Relaxed structures from a DFT study of these cases:
- the (101)[010] symmetric tilt grain boundary in C11b MoSi2; pulled along its normal at 0 K with the lateral lattice held, 30-site bicrystal 3.2 Å across at its narrowest with boundaries 15 Å apart
- a perfect crystal of C11b MoSi2; pulled normal to (101) at 0 K with the lateral lattice held and no shear, in its smallest cell

They can include metastable forms, forms that only their symmetry keeps from distorting, and reference structures, such as a clean host or a free molecule. Many lattices were held, and may come from another functional. Learned potentials proposed many of the starting structures, and made any amorphous part.

A periodic cell (10 Mo and 20 Si atoms), relaxed in r2SCAN with the lattice held, which leaves a tensile stress of 0.2 GPa along z:
30
Lattice="3.2037 0 0 -1.6018 4.2267 0 0 0 29.7971" pbc="T T T"
Mo -0.002 3.028 0.007
Si 1.6 1.197 1.136
Si 1.6 3.624 1.958
Mo -0.002 1.824 3.009
Si 1.6 0.018 3.998
Si 1.6 2.409 4.984
Mo -0.001 0.608 5.971
Si -0.002 3.036 6.969
Si 1.601 1.192 7.944
Mo 1.6 3.62 8.942
Si -0.001 1.819 9.929
Si -0.001 4.21 10.915
Mo 1.6 2.404 11.904
Si -0.001 0.604 12.955
Si -0.001 3.031 13.777
Mo 1.601 1.2 14.906
Si -0.001 3.031 16.035
Si -0.001 0.604 16.857
Mo 1.601 2.405 17.907
Si -0.001 4.211 18.897
Si -0.001 1.82 19.883
Mo 1.601 3.62 20.87
Si 1.601 1.192 21.868
Si -0.001 3.036 22.842
Mo -0.001 0.608 23.84
Si 1.6 2.409 24.827
Si 1.6 0.018 25.813
Mo -0.001 1.824 26.803
Si 1.6 3.625 27.854
Si 1.6 1.197 28.675

A periodic cell (10 Mo and 20 Si atoms), relaxed in r2SCAN with the lattice held, which leaves a tensile stress of 12.4 GPa along z:
30
Lattice="3.2037 0 0 -1.6018 4.2267 0 0 0 30.6911" pbc="T T T"
Mo -0.003 3.062 0.007
Si 1.599 1.234 1.157
Si 1.599 3.646 2.015
Mo -0.003 1.838 3.095
Si 1.599 0.033 4.122
Si 1.599 2.412 5.127
Mo -0.003 0.61 6.15
Si -0.003 3.036 7.181
Si 1.6 1.183 8.178
Mo 1.599 3.609 9.21
Si -0.002 1.808 10.232
Si -0.002 4.187 11.238
Mo 1.6 2.382 12.265
Si -0.002 0.574 13.345
Si -0.002 2.987 14.202
Mo 1.6 1.158 15.353
Si -0.002 2.986 16.503
Si -0.002 0.575 17.361
Mo 1.6 2.383 18.44
Si -0.002 4.188 19.467
Si -0.002 1.809 20.472
Mo 1.6 3.61 21.496
Si 1.6 1.185 22.527
Si -0.002 3.037 23.524
Mo -0.002 0.611 24.555
Si 1.6 2.413 25.578
Si 1.599 0.033 26.583
Mo -0.002 1.838 27.61
Si 1.6 3.646 28.69
Si 1.599 1.234 29.547

A periodic cell (10 Mo and 20 Si atoms), relaxed in r2SCAN with the lattice held, which leaves a tensile stress of 22.4 GPa along z:
30
Lattice="3.2037 0 0 -1.6018 4.2267 0 0 0 31.585" pbc="T T T"
Mo 0 3.1 0.006
Si 1.601 1.274 1.179
Si 1.601 3.672 2.07
Mo -0.001 1.86 3.179
Si 1.601 0.056 4.244
Si 1.601 2.425 5.268
Mo -0.001 0.623 6.327
Si -0.001 3.047 7.392
Si 1.601 1.187 8.411
Mo 1.6 3.612 9.476
Si -0.002 1.81 10.535
Si -0.002 4.178 11.559
Mo 1.6 2.375 12.624
Si -0.002 0.563 13.733
Si -0.002 2.96 14.624
Mo 1.6 1.134 15.798
Si -0.002 2.96 16.972
Si -0.002 0.562 17.863
Mo 1.6 2.374 18.972
Si -0.002 4.178 20.037
Si -0.002 1.809 21.061
Mo 1.6 3.611 22.12
Si 1.601 1.186 23.185
Si -0.001 3.047 24.204
Mo -0.001 0.622 25.269
Si 1.601 2.424 26.328
Si 1.601 0.055 27.352
Mo -0.001 1.859 28.417
Si 1.602 3.671 29.526
Si 1.602 1.274 30.417

A periodic cell (10 Mo and 20 Si atoms), relaxed in r2SCAN with the lattice held, which leaves a tensile stress of 30.4 GPa along z:
30
Lattice="3.2037 0 0 -1.6018 4.2267 0 0 0 32.4789" pbc="T T T"
Mo 0.002 3.126 0.004
Si 1.604 1.302 1.202
Si 1.604 3.688 2.124
Mo 0.002 1.873 3.263
Si 1.604 0.071 4.367
Si 1.603 2.431 5.409
Mo 0.001 0.629 6.505
Si 0.002 3.053 7.605
Si 1.603 1.185 8.644
Mo 1.603 3.61 9.743
Si 0.002 1.808 10.839
Si 0.001 4.167 11.882
Mo 1.603 2.365 12.985
Si 0.001 0.55 14.124
Si 0.001 2.936 15.047
Mo 1.603 1.112 16.243
Si 0.001 2.937 17.441
Si 0.001 0.55 18.363
Mo 1.603 2.365 19.502
Si 0.002 4.167 20.606
Si 0.002 1.808 21.648
Mo 1.604 3.609 22.744
Si 1.603 1.185 23.844
Si 0.002 3.053 24.883
Mo 0.002 0.629 25.982
Si 1.604 2.43 27.078
Si 1.604 0.071 28.121
Mo 0.002 1.873 29.224
Si 1.604 3.688 30.363
Si 1.604 1.302 31.286

A periodic cell (10 Mo and 20 Si atoms), relaxed in r2SCAN with the lattice held, which leaves a tensile stress of 36.3 GPa along z:
30
Lattice="3.2037 0 0 -1.6018 4.2267 0 0 0 33.3728" pbc="T T T"
Mo 0.003 3.141 0.001
Si 1.605 1.318 1.223
Si 1.605 3.694 2.175
Mo 0.003 1.877 3.348
Si 1.605 0.077 4.489
Si 1.605 2.43 5.545
Mo 0.004 0.629 6.681
Si 0.004 3.053 7.816
Si 1.606 1.18 8.873
Mo 1.606 3.605 10.008
Si 0.004 1.804 11.144
Si 0.004 4.157 12.201
Mo 1.606 2.357 13.341
Si 0.004 0.54 14.514
Si 0.004 2.916 15.466
Mo 1.605 1.093 16.688
Si 0.003 2.916 17.909
Si 0.004 0.541 18.862
Mo 1.606 2.357 20.034
Si 0.004 4.157 21.175
Si 0.004 1.804 22.232
Mo 1.605 3.605 23.368
Si 1.605 1.181 24.503
Si 0.004 3.054 25.559
Mo 0.003 0.629 26.694
Si 1.605 2.43 27.831
Si 1.605 0.077 28.887
Mo 0.003 1.877 30.027
Si 1.605 3.694 31.2
Si 1.605 1.319 32.153

A periodic cell (10 Mo and 20 Si atoms), relaxed in r2SCAN with the lattice held, which leaves a tensile stress of 40.2 GPa along z:
30
Lattice="3.2037 0 0 -1.6018 4.2267 0 0 0 34.2667" pbc="T T T"
Si 1.604 1.323 1.245
Si 1.604 3.687 2.226
Mo 0.002 1.871 3.442
Si 1.604 0.073 4.615
Si 1.603 2.426 5.679
Mo 0.002 0.627 6.854
Si 0.002 3.053 8.029
Si 1.604 1.176 9.098
Mo 1.603 3.601 10.271
Si 0.003 1.803 11.448
Si 0.002 4.156 12.511
Mo 1.603 2.359 13.681
Si 0.001 0.542 14.9
Si 0.001 2.907 15.883
Mo 1.604 1.088 17.129
Si 0.003 2.908 18.379
Si 0.002 0.543 19.361
Mo 1.604 2.36 20.579
Si 0.003 4.157 21.75
Si 0.003 1.803 22.814
Mo 1.605 3.602 23.989
Si 1.605 1.177 25.163
Si 0.004 3.053 26.233
Mo 0.003 0.628 27.405
Si 1.605 2.427 28.582
Si 1.605 0.073 29.645
Mo 0.004 1.871 30.817
Si 1.605 3.688 32.034
Si 1.605 1.323 33.016
Mo 0.003 3.142 34.263

A periodic cell (10 Mo and 20 Si atoms), relaxed in r2SCAN with the lattice held, which leaves a tensile stress of 41.1 GPa along z:
30
Lattice="3.2037 0 0 -1.6018 4.2267 0 0 0 34.7137" pbc="T T T"
Mo 0.001 3.142 0.007
Si 1.603 1.329 1.27
Si 1.603 3.683 2.274
Mo 0.001 1.867 3.541
Si 1.603 0.07 4.709
Si 1.603 2.43 5.767
Mo 0 0.632 6.964
Si 0 3.058 8.152
Si 1.601 1.179 9.224
Mo 1.6 3.605 10.418
Si -0.001 1.807 11.607
Si -0.002 4.164 12.667
Mo 1.599 2.367 13.846
Si -0.003 0.55 15.092
Si -0.003 2.908 16.088
Mo 1.599 1.09 17.351
Si -0.004 2.907 18.614
Si -0.003 0.549 19.61
Mo 1.599 2.365 20.857
Si -0.003 4.16 22.037
Si -0.002 1.803 23.096
Mo 1.6 3.6 24.285
Si 1.601 1.173 25.479
Si -0.001 3.051 26.553
Mo -0.001 0.626 27.742
Si 1.602 2.423 28.939
Si 1.602 0.062 29.995
Mo 0.001 1.859 31.161
Si 1.603 3.676 32.436
Si 1.603 1.324 33.442

A periodic cell (10 Mo and 20 Si atoms), relaxed in PBEsol with the lattice held, which leaves a tensile stress of 0.5 GPa along z:
30
Lattice="3.197 0 0 -1.5985 4.2178 0 0 0 29.7346" pbc="T T T"
Mo -0.004 2.999 -0.002
Si 1.594 1.171 1.127
Si 1.594 3.598 1.946
Mo -0.004 1.804 2.994
Si 1.594 0.003 3.981
Si 1.594 2.396 4.965
Mo -0.004 0.6 5.95
Si -0.004 3.024 6.945
Si 1.595 1.191 7.918
Mo 1.595 3.615 8.913
Si -0.004 1.819 9.898
Si -0.003 4.212 10.882
Mo 1.595 2.41 11.868
Si -0.003 0.617 12.917
Si -0.003 3.044 13.736
Mo 1.596 1.215 14.865
Si -0.001 3.043 15.995
Si -0.002 0.616 16.814
Mo 1.596 2.409 17.862
Si -0.002 4.211 18.849
Si -0.002 1.818 19.833
Mo 1.596 3.614 20.817
Si 1.596 1.189 21.812
Si -0.003 3.023 22.785
Mo -0.002 0.599 23.78
Si 1.596 2.395 24.765
Si 1.596 0.002 25.749
Mo -0.003 1.804 26.736
Si 1.595 3.597 27.784
Si 1.595 1.17 28.603

A periodic cell (10 Mo and 20 Si atoms), relaxed in PBEsol with the lattice held, which leaves a tensile stress of 12.4 GPa along z:
30
Lattice="3.197 0 0 -1.5985 4.2178 0 0 0 30.6266" pbc="T T T"
Mo -0.012 3.039 -0.001
Si 1.587 1.211 1.15
Si 1.587 3.623 2.007
Mo -0.011 1.823 3.082
Si 1.588 0.022 4.105
Si 1.588 2.404 5.11
Mo -0.011 0.607 6.129
Si -0.011 3.029 7.156
Si 1.588 1.187 8.153
Mo 1.588 3.609 9.18
Si -0.01 1.812 10.2
Si -0.01 4.195 11.205
Mo 1.588 2.394 12.228
Si -0.01 0.594 13.304
Si -0.009 3.005 14.161
Mo 1.588 1.178 15.312
Si -0.012 3.005 16.464
Si -0.012 0.594 17.32
Mo 1.587 2.394 18.396
Si -0.011 4.195 19.419
Si -0.012 1.812 20.424
Mo 1.587 3.609 21.443
Si 1.587 1.188 22.47
Si -0.012 3.029 23.467
Mo -0.012 0.608 24.494
Si 1.587 2.404 25.513
Si 1.587 0.022 26.518
Mo -0.011 1.823 27.541
Si 1.587 3.623 28.617
Si 1.587 1.211 29.474

A periodic cell (10 Mo and 20 Si atoms), relaxed in PBEsol with the lattice held, which leaves a tensile stress of 22.2 GPa along z:
30
Lattice="3.197 0 0 -1.5985 4.2178 0 0 0 31.5187" pbc="T T T"
Mo -0.011 3.069 0
Si 1.587 1.242 1.176
Si 1.588 3.64 2.068
Mo -0.011 1.835 3.172
Si 1.587 0.035 4.23
Si 1.587 2.408 5.257
Mo -0.012 0.611 6.31
Si -0.012 3.031 7.37
Si 1.587 1.183 8.391
Mo 1.587 3.604 9.45
Si -0.012 1.806 10.504
Si -0.012 4.18 11.53
Mo 1.586 2.38 12.589
Si -0.012 0.575 13.692
Si -0.012 2.973 14.585
Mo 1.586 1.145 15.76
Si -0.012 2.973 16.935
Si -0.012 0.575 17.827
Mo 1.586 2.38 18.931
Si -0.012 4.18 19.989
Si -0.012 1.806 21.016
Mo 1.587 3.604 22.069
Si 1.587 1.183 23.129
Si -0.012 3.031 24.149
Mo -0.012 0.611 25.209
Si 1.587 2.408 26.263
Si 1.587 0.035 27.289
Mo -0.011 1.835 28.348
Si 1.588 3.64 29.451
Si 1.588 1.242 30.344

A periodic cell (10 Mo and 20 Si atoms), relaxed in PBEsol with the lattice held, which leaves a tensile stress of 29.8 GPa along z:
30
Lattice="3.197 0 0 -1.5985 4.2178 0 0 0 32.4107" pbc="T T T"
Si 1.585 1.265 1.194
Si 1.585 3.651 2.121
Mo -0.014 1.842 3.253
Si 1.585 0.044 4.347
Si 1.585 2.409 5.394
Mo -0.014 0.612 6.483
Si -0.013 3.032 7.575
Si 1.585 1.176 8.619
Mo 1.585 3.596 9.712
Si -0.013 1.799 10.8
Si -0.013 4.165 11.848
Mo 1.586 2.367 12.942
Si -0.013 0.558 14.074
Si -0.013 2.945 15
Mo 1.585 1.117 16.201
Si -0.014 2.944 17.4
Si -0.014 0.558 18.327
Mo 1.585 2.367 19.459
Si -0.014 4.165 20.553
Si -0.014 1.8 21.6
Mo 1.584 3.597 22.688
Si 1.585 1.178 23.781
Si -0.014 3.032 24.824
Mo -0.014 0.612 25.917
Si 1.584 2.41 27.005
Si 1.584 0.044 28.053
Mo -0.014 1.842 29.146
Si 1.585 3.65 30.278
Si 1.585 1.264 31.205
Mo -0.013 3.092 32.405

A periodic cell (10 Mo and 20 Si atoms), relaxed in PBEsol with the lattice held, which leaves a tensile stress of 35.4 GPa along z:
30
Lattice="3.197 0 0 -1.5985 4.2178 0 0 0 33.3028" pbc="T T T"
Si 1.589 1.283 1.217
Si 1.589 3.658 2.176
Mo -0.01 1.848 3.343
Si 1.589 0.052 4.467
Si 1.588 2.413 5.533
Mo -0.01 0.617 6.657
Si -0.01 3.036 7.783
Si 1.588 1.176 8.848
Mo 1.588 3.596 9.974
Si -0.01 1.799 11.098
Si -0.011 4.161 12.164
Mo 1.588 2.364 13.289
Si -0.011 0.554 14.455
Si -0.01 2.929 15.415
Mo 1.588 1.104 16.641
Si -0.011 2.929 17.869
Si -0.011 0.555 18.829
Mo 1.588 2.364 19.995
Si -0.011 4.161 21.119
Si -0.011 1.8 22.185
Mo 1.588 3.597 23.309
Si 1.588 1.177 24.435
Si -0.011 3.037 25.499
Mo -0.011 0.617 26.625
Si 1.588 2.414 27.749
Si 1.588 0.052 28.815
Mo -0.011 1.849 29.939
Si 1.589 3.659 31.106
Si 1.588 1.284 32.065
Mo -0.01 3.109 33.292

A periodic cell (10 Mo and 20 Si atoms), relaxed in PBEsol with the lattice held, which leaves a tensile stress of 38.7 GPa along z:
30
Lattice="3.197 0 0 -1.5985 4.2178 0 0 0 34.1948" pbc="T T T"
Si 1.59 1.288 1.245
Si 1.589 3.649 2.243
Mo -0.009 1.839 3.462
Si 1.589 0.043 4.601
Si 1.589 2.409 5.679
Mo -0.009 0.615 6.835
Si -0.009 3.035 7.993
Si 1.589 1.173 9.076
Mo 1.589 3.593 10.234
Si -0.009 1.798 11.389
Si -0.009 4.163 12.468
Mo 1.589 2.367 13.608
Si -0.009 0.556 14.826
Si -0.01 2.917 15.822
Mo 1.589 1.094 17.084
Si -0.009 2.915 18.342
Si -0.009 0.553 19.339
Mo 1.59 2.363 20.556
Si -0.009 4.159 21.695
Si -0.008 1.794 22.774
Mo 1.59 3.588 23.93
Si 1.59 1.168 25.087
Si -0.008 3.032 26.17
Mo -0.009 0.612 27.327
Si 1.59 2.406 28.484
Si 1.59 0.042 29.563
Mo -0.009 1.837 30.701
Si 1.59 3.648 31.921
Si 1.59 1.287 32.918
Mo -0.009 3.109 34.179

A periodic cell (10 Mo and 20 Si atoms), relaxed in PBEsol with the lattice held, which leaves a tensile stress of 39.1 GPa along z:
30
Lattice="3.197 0 0 -1.5985 4.2178 0 0 0 34.4178" pbc="T T T"
Si 1.582 1.291 1.256
Si 1.582 3.644 2.269
Mo -0.016 1.833 3.52
Si 1.582 0.038 4.65
Si 1.582 2.408 5.727
Mo -0.016 0.614 6.892
Si -0.016 3.034 8.053
Si 1.582 1.17 9.14
Mo 1.583 3.59 10.305
Si -0.016 1.796 11.464
Si -0.016 4.163 12.543
Mo 1.583 2.368 13.681
Si -0.015 0.557 14.917
Si -0.016 2.914 15.921
Mo 1.583 1.091 17.196
Si -0.016 2.912 18.461
Si -0.016 0.554 19.468
Mo 1.583 2.365 20.701
Si -0.016 4.161 21.839
Si -0.016 1.794 22.918
Mo 1.583 3.589 24.079
Si 1.582 1.169 25.242
Si -0.016 3.033 26.328
Mo -0.016 0.614 27.487
Si 1.582 2.408 28.653
Si 1.583 0.041 29.733
Mo -0.016 1.837 30.863
Si 1.582 3.647 32.109
Si 1.583 1.293 33.122
Mo -0.016 3.113 34.392

A periodic cell (10 Mo and 20 Si atoms), relaxed in RPBE with the lattice held, which leaves a tensile stress of 0.4 GPa along z:
30
Lattice="3.2325 0 0 -1.6163 4.2647 0 0 0 30.0651" pbc="T T T"
Mo -0.004 3.042 0.003
Si 1.611 1.189 1.143
Si 1.612 3.645 1.971
Mo -0.004 1.828 3.031
Si 1.612 0.005 4.03
Si 1.612 2.423 5.025
Mo -0.004 0.606 6.021
Si -0.004 3.056 7.027
Si 1.612 1.201 8.012
Mo 1.612 3.65 9.018
Si -0.004 1.833 10.014
Si -0.004 4.252 11.009
Mo 1.612 2.429 12.008
Si -0.003 0.612 13.068
Si -0.004 3.067 13.896
Mo 1.614 1.215 15.036
Si -0.002 3.067 16.175
Si -0.002 0.612 17.004
Mo 1.614 2.428 18.064
Si -0.002 4.251 19.063
Si -0.002 1.833 20.058
Mo 1.614 3.65 21.054
Si 1.614 1.2 22.06
Si -0.002 3.055 23.045
Mo -0.002 0.606 24.051
Si 1.614 2.423 25.046
Si 1.614 0.005 26.041
Mo -0.002 1.828 27.04
Si 1.613 3.645 28.1
Si 1.613 1.189 28.928

A periodic cell (10 Mo and 20 Si atoms), relaxed in RPBE with the lattice held, which leaves a tensile stress of 11.4 GPa along z:
30
Lattice="3.2325 0 0 -1.6163 4.2647 0 0 0 30.9671" pbc="T T T"
Mo -0.004 3.078 0.002
Si 1.612 1.227 1.164
Si 1.612 3.667 2.03
Mo -0.004 1.843 3.118
Si 1.612 0.021 4.153
Si 1.612 2.429 5.169
Mo -0.004 0.611 6.201
Si -0.004 3.058 7.24
Si 1.612 1.195 8.248
Mo 1.612 3.643 9.287
Si -0.004 1.825 10.318
Si -0.004 4.232 11.334
Mo 1.612 2.41 12.37
Si -0.004 0.587 13.458
Si -0.004 3.027 14.323
Mo 1.612 1.176 15.486
Si -0.004 3.026 16.647
Si -0.004 0.587 17.513
Mo 1.612 2.41 18.601
Si -0.004 4.232 19.637
Si -0.004 1.824 20.653
Mo 1.612 3.643 21.684
Si 1.612 1.195 22.724
Si -0.004 3.058 23.732
Mo -0.004 0.61 24.771
Si 1.613 2.429 25.802
Si 1.612 0.021 26.818
Mo -0.004 1.843 27.854
Si 1.612 3.666 28.942
Si 1.612 1.226 29.807

A periodic cell (10 Mo and 20 Si atoms), relaxed in RPBE with the lattice held, which leaves a tensile stress of 20.3 GPa along z:
30
Lattice="3.2325 0 0 -1.6163 4.2647 0 0 0 31.8691" pbc="T T T"
Mo -0.002 3.102 -0.003
Si 1.615 1.252 1.183
Si 1.615 3.679 2.083
Mo -0.002 1.851 3.2
Si 1.615 0.031 4.273
Si 1.615 2.429 5.31
Mo -0.002 0.61 6.376
Si -0.001 3.056 7.449
Si 1.615 1.186 8.48
Mo 1.615 3.632 9.552
Si -0.001 1.814 10.619
Si -0.001 4.212 11.655
Mo 1.615 2.391 12.729
Si -0.001 0.564 13.846
Si -0.001 2.99 14.746
Mo 1.615 1.14 15.932
Si -0.001 2.99 17.118
Si -0.001 0.564 18.018
Mo 1.615 2.391 19.135
Si -0.001 4.212 20.208
Si -0.002 1.814 21.245
Mo 1.614 3.632 22.311
Si 1.614 1.186 23.383
Si -0.002 3.057 24.415
Mo -0.002 0.61 25.488
Si 1.614 2.429 26.554
Si 1.613 0.031 27.591
Mo -0.003 1.852 28.664
Si 1.613 3.679 29.78
Si 1.613 1.252 30.681

A periodic cell (10 Mo and 20 Si atoms), relaxed in RPBE with the lattice held, which leaves a tensile stress of 27.3 GPa along z:
30
Lattice="3.2325 0 0 -1.6163 4.2647 0 0 0 32.771" pbc="T T T"
Mo -0.004 3.124 -0.002
Si 1.612 1.275 1.21
Si 1.612 3.69 2.143
Mo -0.004 1.86 3.29
Si 1.612 0.042 4.399
Si 1.612 2.432 5.456
Mo -0.004 0.614 6.558
Si -0.004 3.06 7.665
Si 1.612 1.183 8.718
Mo 1.612 3.629 9.824
Si -0.004 1.812 10.927
Si -0.004 4.201 11.984
Mo 1.613 2.383 13.092
Si -0.004 0.553 14.24
Si -0.004 2.967 15.173
Mo 1.612 1.119 16.384
Si -0.004 2.967 17.595
Si -0.004 0.553 18.528
Mo 1.612 2.383 19.675
Si -0.004 4.201 20.784
Si -0.004 1.811 21.841
Mo 1.612 3.629 22.944
Si 1.612 1.183 24.05
Si -0.004 3.06 25.104
Mo -0.004 0.613 26.21
Si 1.612 2.431 27.313
Si 1.612 0.041 28.369
Mo -0.004 1.86 29.478
Si 1.612 3.69 30.626
Si 1.612 1.275 31.559

A periodic cell (10 Mo and 20 Si atoms), relaxed in RPBE with the lattice held, which leaves a tensile stress of 32.2 GPa along z:
30
Lattice="3.2325 0 0 -1.6163 4.2647 0 0 0 33.673" pbc="T T T"
Si 1.612 1.295 1.233
Si 1.611 3.698 2.198
Mo -0.006 1.868 3.38
Si 1.61 0.051 4.522
Si 1.61 2.438 5.595
Mo -0.006 0.621 6.734
Si -0.006 3.068 7.876
Si 1.61 1.187 8.949
Mo 1.61 3.633 10.09
Si -0.006 1.816 11.23
Si -0.006 4.202 12.304
Mo 1.611 2.386 13.443
Si -0.006 0.555 14.627
Si -0.006 2.958 15.593
Mo 1.609 1.114 16.83
Si -0.009 2.96 18.068
Si -0.008 0.556 19.034
Mo 1.608 2.387 20.217
Si -0.008 4.203 21.358
Si -0.008 1.817 22.431
Mo 1.608 3.633 23.571
Si 1.608 1.186 24.712
Si -0.008 3.067 25.786
Mo -0.008 0.621 26.927
Si 1.609 2.437 28.067
Si 1.609 0.051 29.139
Mo -0.008 1.867 30.281
Si 1.609 3.698 31.464
Si 1.608 1.295 32.429
Mo -0.006 3.139 33.667

A periodic cell (10 Mo and 20 Si atoms), relaxed in RPBE with the lattice held, which leaves a tensile stress of 35.0 GPa along z:
30
Lattice="3.2325 0 0 -1.6163 4.2647 0 0 0 34.5749" pbc="T T T"
Si 1.606 1.3 1.267
Si 1.605 3.688 2.271
Mo -0.01 1.856 3.519
Si 1.606 0.041 4.67
Si 1.606 2.433 5.751
Mo -0.01 0.618 6.927
Si -0.009 3.065 8.098
Si 1.606 1.181 9.186
Mo 1.607 3.628 10.359
Si -0.009 1.813 11.532
Si -0.009 4.204 12.614
Mo 1.607 2.389 13.768
Si -0.009 0.558 15.008
Si -0.01 2.949 16.009
Mo 1.606 1.11 17.282
Si -0.011 2.95 18.553
Si -0.01 0.56 19.555
Mo 1.605 2.391 20.794
Si -0.011 4.206 21.948
Si -0.011 1.817 23.031
Mo 1.604 3.632 24.204
Si 1.604 1.184 25.377
Si -0.012 3.068 26.464
Mo -0.012 0.621 27.634
Si 1.604 2.436 28.811
Si 1.604 0.045 29.893
Mo -0.012 1.861 31.043
Si 1.604 3.691 32.288
Si 1.604 1.302 33.293
Mo -0.011 3.14 34.563
